## amorphous Ga-Zn oxide (Ga:Zn = 5:1), O atom (bonded to 3 Ga at 1.81 to 1.93 Å), defect-free, quenched sample 1
r2SCAN with semicore states results
remark: such values missed their lab check; a learned potential made the glass
quadrupole coupling C_Q of ¹⁷O: 5.89 MHz

## gas-phase dissociative electron attachment e⁻ + RuMe(CO) → RuMe⁻ + CO
ωB97M-V//ωB97X-D3(BJ) results
remark: not checked against measurements; spin-contaminated
thermochemical threshold energy at 0 K: 1.15 eV

## reaction CO* → C* + O* on Ni/Si-terminated NiSi(111) precovered with 13.0 Si per nm², 1.16 nm² surface supercell
RPBE//rev-vdW-DF2 results
remark: the surface itself rearranges; the clean surface was searched harder than the layer
energy of the transition state less that on the clean surface, both relative to the gas: 0.40 eV

## amorphous InGaZnO4 of low density (5.24 g/cm³), Ga atom (neighbours O at 1.82, 1.83 and 1.83 Å; nearest metal Zn at 2.77 Å; 1.51 Å from the defect) with the most spin in its sphere at an O vacancy (charge +1; the missing O was bonded to 1 Ga and 2 Zn; nearest metals Ga at 1.5 Å, Zn at 1.8 Å, Zn at 2.1 Å, Zn at 3.4 Å and Ga at 3.6 Å)
r2SCAN results
remark: not checked against measurements; a learned potential made the glass; this method's Ga and In couplings were 30 to 70% too small in two measured radicals; the isotropic part lacks core polarization; this form is never the stable one in HSE06
isotropic ⁶⁹Ga hyperfine coupling: 924 MHz
principal ⁶⁹Ga hyperfine value (smallest in size): 870 MHz
principal ⁶⁹Ga hyperfine value (middle in size): 872 MHz
principal ⁶⁹Ga hyperfine value (largest in size): 1029 MHz

## the reaction Rh(hfac)(CO)2(g) + 5/4 N2H4(g) → Rh(s) + CF3CHO(g) + 2 HCN(g) + 3 CO(g) + 1/4 N2(g) + 3 HF(g), hfac: hexafluoroacetylacetonate
optB88-vdW//rev-vdW-DF2 results
remark: this method missed its lab check, putting depositions too far uphill
electronic reaction energy: 3.22 eV
reaction free energy with each gas at 1 bar (200 °C): -2.63 eV
reaction free energy with each gas at 1 bar (300 °C): -3.72 eV
reaction free energy with each gas at 1 bar (400 °C): -4.81 eV

## amorphous In-Ga oxide (In:Ga = 1:1), Ga atom (with a share of the trapped electrons; neighbours O at 1.86, 1.88 and 1.89 Å; nearest metal Ga at 2.45 Å; 1.58 Å from the defect) at an O vacancy (charge 0; the missing O was bonded to 1 In and 2 Ga; nearest metals Ga at 1.4 Å, Ga at 1.6 Å, In at 2.6 Å, In at 3.8 Å and In at 3.9 Å)
HSE06 on r2SCAN geometries results
remark: such values missed their lab check; a learned potential made the glass; the sign means little, as η is near 1
quadrupole coupling C_Q of ⁷¹Ga: 21.3 MHz
field-gradient asymmetry η: 0.87

## wurtzite Al0.67Sc0.33N doped with 8.33% Y on the cation sites, (0001) epitaxial film, 0% biaxial strain, alloy modeled by one Al28Sc16Y4N48 SQS, polarization reversal of 48 formula units along the lowest path found without constraints
PBEsol results
remark: not checked against measurements
switching barrier: 61.6 meV per formula unit

## the gas-phase reaction YCp3(AsH3) → YCp3 + AsH3
a collision-limit estimate on CCSD(T)//PBE0-D3(BJ) results
remark: not checked against measurements
log10 of an upper bound on the high-pressure rate constant in s⁻¹ (200 °C): 12.9

## Al [#225], under [111] uniaxial tensile stress
r2SCAN results
strain energy (at 15% tensile strain): 95.3 meV/atom

## amorphous HfO2 between Pt(111) electrodes, Hf atom (bonded to 6 O at 2.04 to 2.16 Å; 2.9 Å into the amorphous HfO2 from the electrode's outer plane) in a stack
PBEsol ΔSCF on r2SCAN geometries results
remark: atoms' shifts narrowly missed their lab check; one small model of the interface; the stack has a lower, rebuilt form; the shift's zero is unsure by a few tenths of an eV; the frozen core made Hf's shifts 21% too large in test molecules
core-level Hf 4f binding-energy shift (relative to the mean line 3 to 5.5 Å from the metal in the amorphous HfO2): -0.61 eV
initial-state part of the Hf 4f shift (relative to the mean line 3 to 5.5 Å from the metal in the amorphous HfO2): -0.40 eV
final-state (screening) part of the Hf 4f shift (relative to the mean line 3 to 5.5 Å from the metal in the amorphous HfO2): -0.21 eV

## bare Mo(110) slab, C atom (bonded to 3 C, and to Mo of the surface) of intact adsorbed benzaldehyde, θ = 0.89 nm⁻²
r2SCAN ΔSCF on r2SCAN+rVV10 geometries results
remark: not checked against measurements
core-level C 1s binding-energy shift (relative to C bonded to 3 C in gaseous benzaldehyde, after adding the adsorbate-free surface's work function): -1.58 eV
initial-state part of the C 1s shift (relative to C bonded to 3 C in gaseous benzaldehyde, after adding the adsorbate-free surface's work function): 1.26 eV
final-state (screening) part of the C 1s shift (relative to C bonded to 3 C in gaseous benzaldehyde, after adding the adsorbate-free surface's work function): -2.84 eV

## amorphous 2:3:1 indium-gallium-zinc oxide, O atom (bonded to 2 In and 1 Ga; 3.05 Å from the defect) at an O vacancy holding two H (charge +2; as one H on metal and a hydroxyl; the missing O was bonded to 2 In, 1 Ga and 1 Zn; nearest metals Ga at 1.8 Å, In at 2.2 Å, Zn at 2.5 Å, In at 2.5 Å and In at 3.6 Å)
r2SCAN results
remark: not checked against measurements; a learned potential made the glass; without the cell's charged background, about 0.2 eV higher per unit of positive charge; with the core hole its sign may differ
initial-state O 1s binding-energy shift (relative to its element's mean in the defect-free film): -0.61 eV
initial-state O 1s binding-energy shift (relative to the same atom without the defect): 0.07 eV

## gaseous FeF(CO), name: carbonylfluoroiron
ωB97M-V without VV10//ωB97X-D3(BJ) results
remark: not checked against measurements
mean static electronic polarizability: 7.25 Å³

## amorphous SiO2 with 4.1 OH per nm², reaction Mo(CO)6 → Mo(CO)5* + CO at a full inhibitor layer of butylphosphonic acid (bound by BuPO3H2 + OH* → PC4H10O3* + H2O; 3.4 per nm²), 1.45 nm² cell
ωB97M-V//r2SCAN+rVV10 results
remark: not checked against measurements; one patch of a glass that a learned potential made; the slab has a lower form
reaction energy (from the separated reactants to the adsorbed products): 1.33 eV
reaction energy (from the separated reactants to the separated products): 1.59 eV

## the reaction 3 Rh(acac)3(g) + 2 Si2H6(g) → Rh3Si4(s) + 9 CH3CCH(g) + 9 CH2CO(g) + 3/2 H2(g) + 9 H2O(g), acac: acetylacetonate
optB88-vdW//rev-vdW-DF2 results
remark: this method missed its lab check, putting depositions too far uphill
electronic reaction energy: 23.26 eV
reaction free energy with each gas at 1 bar (200 °C): 3.02 eV
reaction free energy with each gas at 1 bar (300 °C): -0.86 eV
reaction free energy with each gas at 1 bar (400 °C): -4.69 eV

## SiO2 on polar 4H-SiC surfaces, O atom (bonded to 2 Si at 1.62 to 1.63 Å with an angle of 145°; 3.5 Å from the defect's centre; 3.8 Å into the amorphous SiO2 from the interface at the Si face (0001) of 4H-SiC) at a Si dangling bond (backed by three O) (charge -1; 4.7 Å into the amorphous SiO2 from the interface at the Si face (0001) of 4H-SiC) in a stack
r2SCAN ΔSCF on HSE06 geometries results
remark: atoms' shifts narrowly missed their lab check; one small model of the interface
core-level O 1s binding-energy shift (relative to the same atom without the defect): -0.95 eV

## baddeleyite-type HfO2, Sc_Hf center, charge -1, atom: O with 2 Hf at 2.02 to 2.10 Å and 1 Sc at 2.06 Å, 2.1 Å from the defect
HSE06 ΔSCF on r2SCAN geometries results
remark: such values missed their lab check
core-level O 1s binding-energy shift (relative to the same site in the perfect crystal): -0.58 eV
core-level O 1s binding-energy shift (relative to the mean over O's sites in the perfect crystal): -0.84 eV

## decomposition of adsorbed CH2NH2 to adsorbed CH2 and adsorbed NH2 on Al/Co-terminated CoAl(110)
rev-vdW-DF2 results
remark: this method missed its lab check
activation barrier from the adsorbed reactant: 0.71 eV

## gas-phase dissociation SnH3(NHMe) → SnH3 + NHMe
CCSD(T)//ωB97X-D3(BJ) results
remark: not checked against measurements
bond dissociation energy at 0 K: 2.86 eV

## tellurantimony (Sb2Te3), Ti_Sb center
HSE06 results
remark: a further charge may be stable; this method missed its lab check
only stable charge: 0.00 e

## interstitial oxygen at the coincidence boundary between NiAl(110) and the Ta-terminated (0001) surface of WC-type TaN, area per solute 1.51 nm², supercell with 13:20 surface cells, rotation angle 16.1°, in-plane strains in TaN of 1.5% and -0.6%
RPBE results
remark: the same calculation in r2SCAN missed its lab check; an idealized interface, with no sites tried inside the TaN; the conductor would break within itself first
Rice-Wang change in the work of separation per solute atom (negative if embrittling) (solute on the TaN fracture surface): -2.59 eV

## H_i in a-In-Ga-O (In:Ga = 1:2), mean over 9 sites with 1 In and 1 Ga nearby
HSE06 results
remark: a learned potential made the glass; not checked against measurements; in r2SCAN it would probably ionise first at some sites
lowest single-hop barrier (charge -1, H moves among the metals): 0.92 eV

## COS/Si(100)-(2×1) with OH and H on opposite ends of each dimer and every OH on the same side of the row, adsorbed without dissociation, 0.85/nm²
HSE06-D3//r2SCAN+rVV10 results
remark: not checked against measurements; at best metastable, as a reacted form is lower in r2SCAN+rVV10
adsorption energy (negative if bound): -0.28 eV

## Hf0.5Zr0.5O2:Ca (Pca2₁, 3.12% cation-site substitution, 1.56% of O sites vacant for charge balance), uniform switching with polar-spacer interchange, (001) film, ε_biax = -2%, one quasirandom Zr16Hf15CaO63 cell
r2SCAN+rVV10 results
volume per cation site (at the transition state): 32.76 Å³
calculated band gap (at the transition state): 4.27 eV